Computed values

When a sheet of CdBr2 (two layers, turned 180°, Br over a deeper Br) is calculated with PBE+D3(BJ), the ionization energy is 7.2 eV.

When the lithium cadmium boride LiCdB₂ [#187] (m/n superlattice, m = 3, n = 3) is calculated with PET-OMat-S (machine-learned potential), the volume is 13 Å³/atom.

When a sheet of SnSTe (two layers, parallel, Te over Sn) is calculated with r2SCAN+rVV10, the density of states within about 0.2 eV of the Fermi level is 0.282 states/eV per atom and the binding energy of the two layers is 0.275 J/m².

When AlB₂N₃ [#156] is calculated with MACE-MPA-0 (machine-learned potential), the energy of formation is -1.0 eV/atom.

When rubidium niobate [#99] is calculated with BLYP (remark: doubtful), the mean electron mass is 0.51 m_e.

When TiSiC2 [P63mc] is calculated with MS2 (remark: doubtful), the hole mass (harmonic mean over directions) is 1.702 m_e.

When a two-dimensional (2D) nanosheet of germanium carbide (parallel-stacked bilayer, C on top of Ge) is calculated with SCAN, the calculated smallest direct gap is 1.809 eV.

When AgAlSeS [#24] (m/n superlattice, m = 1, n = 1) is calculated with SCAN, the calculated band gap is 2.0 eV.

When Cd2Hg2SeSTe2 [Pmm2] (1 + 1 superlattice) is calculated with PBEsol, the energy of formation is -0.3 eV/atom.

When a sheet of Ga2SeS (two layers, turned 180°, S over Se) is calculated with PBE+D3+SOC, the calculated smallest direct gap is 1.878 eV.

We ran PET-OMat-S (machine-learned potential) on alpha-cesium lead bromide and found that its energy of formation is -1.4 eV/atom.

When Mn₂Ni₂SeSTe₂ [#156] (m/n superlattice, m = 2, n = 2) is calculated with PBE (remark: doubtful), the density is 6.740 g/cm³, the mean distance to the nearest neighbour is 2.583 Å, the lattice constant a is 3.811 Å, the lattice constant c is 23.25 Å, the mean distance from Se to its 6 nearest neighbours is 2.595 Å and the mean distance from S to its 6 nearest neighbours is 2.553 Å.